First-principles data

r2SCAN+U predicts that MnFe3Sn2(PO4)6 [R3] has a P–O nearest-neighbor distance of 1.49 angstrom, a Fe–O nearest-neighbor distance of 1.89 angstrom, a Mn–O nearest-neighbor distance of 2.04 angstrom and a Sn–O nearest-neighbor distance of 2.07 angstrom.
r2SCAN predicts that Fe3Ni12Ru [P4/mmm] has a Fe–Ni nearest-neighbor distance of 2.48 angstrom, a nearest-neighbour spacing d(Ni–Ni) of 2.48 angstrom and a Ni–Ru nearest-neighbor distance of 2.50 angstrom.
r2SCAN+rVV10 predicts that C18H24Br4I2S8 [C2/m] has a C–H nearest-neighbor distance of 1.09 angstrom, a nearest-neighbour spacing d(C–C) of 1.39 angstrom, a C–S nearest-neighbor distance of 1.71 angstrom and an I–Br nearest-neighbor distance of 2.71 angstrom.
r2SCAN predicts that Zr4C3N [R-3m] has a Zr–C nearest-neighbor distance of 2.29 angstrom and a Zr–N nearest-neighbor distance of 2.36 angstrom.
r2SCAN+rVV10 gives Cs2AgBaBr5 [Cmc2_1] an Ag–Br nearest-neighbor distance of 2.63 angstrom, a Ba–Br nearest-neighbor distance of 3.14 angstrom and a Cs–Br nearest-neighbor distance of 3.53 angstrom.
r2SCAN gives Y3GeS6 [Cmc2_1] a Ge–S nearest-neighbor distance of 2.32 angstrom and an Y–S nearest-neighbor distance of 2.68 angstrom.
r2SCAN predicts that La2TiPd9 [P4/mmm] has a nearest-neighbour spacing d(Pd–Pd) of 2.72 angstrom, a Ti–Pd nearest-neighbor distance of 2.72 angstrom and a La–Pd nearest-neighbor distance of 2.91 angstrom.
r2SCAN+U gives Cu3CrF8 [C2] a Cr–F nearest-neighbor distance of 1.89 angstrom and a Cu–F nearest-neighbor distance of 1.91 angstrom.
r2SCAN predicts that Nb3V3B4 [Amm2] has a nearest-neighbour spacing d(B–B) of 1.79 angstrom, a V–B nearest-neighbor distance of 2.33 angstrom and a Nb–B nearest-neighbor distance of 2.40 angstrom.
r2SCAN predicts that SrGaSiH [P3m1] has a Ga–H nearest-neighbor distance of 1.74 angstrom, a Ga–Si nearest-neighbor distance of 2.46 angstrom and a Sr–H nearest-neighbor distance of 2.46 angstrom.
r2SCAN gives Fe4Rh15Cu [P4/mmm] a Fe–Rh nearest-neighbor distance of 2.65 angstrom, a nearest-neighbour spacing d(Rh–Rh) of 2.66 angstrom and a Rh–Cu nearest-neighbor distance of 2.67 angstrom.
r2SCAN+rVV10 gives TlAgPu2Cl8 [P2/m] an Ag–Cl nearest-neighbor distance of 2.67 angstrom, a Pu–Cl nearest-neighbor distance of 2.67 angstrom and a Tl–Cl nearest-neighbor distance of 3.06 angstrom.
r2SCAN gives AgZrVO5 [C2/c] a V–O nearest-neighbor distance of 1.70 angstrom, a Zr–O nearest-neighbor distance of 2.03 angstrom and an Ag–O nearest-neighbor distance of 2.22 angstrom.
r2SCAN+rVV10 gives C8H7ClO2 [P21/c] a H–O nearest-neighbor distance of 1.01 angstrom, a C–H nearest-neighbor distance of 1.08 angstrom, a C–O nearest-neighbor distance of 1.23 angstrom, a nearest-neighbour spacing d(C–C) of 1.39 angstrom and a C–Cl nearest-neighbor distance of 1.74 angstrom.
r2SCAN predicts that Y2RhIr3Si4 [P-4m2] has an Ir–Si nearest-neighbor distance of 2.36 angstrom, a Rh–Si nearest-neighbor distance of 2.41 angstrom and an Y–Ir nearest-neighbor distance of 3.12 angstrom.
r2SCAN gives ordered W0.3125Mo0.6875 [Pm] a nearest-neighbour spacing d(Mo–Mo) of 2.73 angstrom and a W–Mo nearest-neighbor distance of 2.73 angstrom.
r2SCAN predicts that Ra2AcIrO6 [R-3] has an Ir–O nearest-neighbor distance of 1.97 angstrom, an Ac–O nearest-neighbor distance of 2.42 angstrom and a Ra–O nearest-neighbor distance of 2.99 angstrom.
r2SCAN predicts that GdAu3Al7 [R-3c] has an Au–Al nearest-neighbor distance of 2.58 angstrom and a Gd–Au nearest-neighbor distance of 3.24 angstrom.
r2SCAN predicts that Sc2Zn16Si [R3m] has a nearest-neighbour spacing d(Zn–Zn) of 2.47 angstrom, a Zn–Si nearest-neighbor distance of 2.49 angstrom, a Sc–Si nearest-neighbor distance of 2.84 angstrom and a Sc–Zn nearest-neighbor distance of 3.02 angstrom.
r2SCAN+rVV10 predicts that C11H14N2O2 [C2/c] has a C–H nearest-neighbor distance of 1.09 angstrom, a C–N nearest-neighbor distance of 1.16 angstrom, a C–O nearest-neighbor distance of 1.21 angstrom and a nearest-neighbour spacing d(C–C) of 1.45 angstrom.
r2SCAN predicts that CaAu2AlSi [I-4m2] has an Au–Al nearest-neighbor distance of 2.53 angstrom, an Au–Si nearest-neighbor distance of 2.53 angstrom and a Ca–Au nearest-neighbor distance of 3.26 angstrom.
r2SCAN+rVV10 gives BaHoAuTe3 [Cmcm] an Au–Te nearest-neighbor distance of 2.75 angstrom, a Ho–Te nearest-neighbor distance of 3.07 angstrom and a Ba–Te nearest-neighbor distance of 3.48 angstrom.
r2SCAN+rVV10 gives C16H11BrO2 [P-1] a C–H nearest-neighbor distance of 1.08 angstrom, a C–O nearest-neighbor distance of 1.21 angstrom, a nearest-neighbour spacing d(C–C) of 1.34 angstrom and a C–Br nearest-neighbor distance of 1.90 angstrom.
r2SCAN gives Nb12RhAu3 [Pmmm] a nearest-neighbour spacing d(Nb–Nb) of 2.52 angstrom, a Nb–Rh nearest-neighbor distance of 2.87 angstrom and a Nb–Au nearest-neighbor distance of 2.91 angstrom.
r2SCAN+rVV10 predicts that CsNbS4 [C2/c] has a nearest-neighbour spacing d(S–S) of 2.06 angstrom, a Nb–S nearest-neighbor distance of 2.35 angstrom and a Cs–S nearest-neighbor distance of 3.50 angstrom.
r2SCAN+rVV10 gives CsRbPbS2 [C2/m] a Pb–S nearest-neighbor distance of 2.56 angstrom, a Rb–S nearest-neighbor distance of 3.18 angstrom and a Cs–S nearest-neighbor distance of 3.37 angstrom.
r2SCAN predicts that CoRuAl2 [P4/mmm] has a Co–Al nearest-neighbor distance of 2.53 angstrom and a Ru–Al nearest-neighbor distance of 2.53 angstrom.
r2SCAN predicts that Mn2Ru3Al [Cmmm] has a Mn–Ru nearest-neighbor distance of 2.57 angstrom and a Ru–Al nearest-neighbor distance of 2.59 angstrom.
r2SCAN predicts that Sr2AuSn6 [Amm2] has an Au–Sn nearest-neighbor distance of 2.67 angstrom, a nearest-neighbour spacing d(Sn–Sn) of 2.84 angstrom, a Sr–Sn nearest-neighbor distance of 3.41 angstrom and a Sr–Au nearest-neighbor distance of 3.49 angstrom.
r2SCAN gives Ti6FeZn [I4/mmm] a Ti–Fe nearest-neighbor distance of 2.66 angstrom, a Ti–Zn nearest-neighbor distance of 2.66 angstrom and a nearest-neighbour spacing d(Ti–Ti) of 2.85 angstrom.
r2SCAN+rVV10 predicts that CaLaSb4 [Cmmm] has a nearest-neighbour spacing d(Sb–Sb) of 3.06 angstrom, a Ca–Sb nearest-neighbor distance of 3.27 angstrom and a La–Sb nearest-neighbor distance of 3.34 angstrom.
r2SCAN gives Sc5Pd4Ga [P4/mmm] a Sc–Pd nearest-neighbor distance of 2.82 angstrom and a Sc–Ga nearest-neighbor distance of 2.89 angstrom.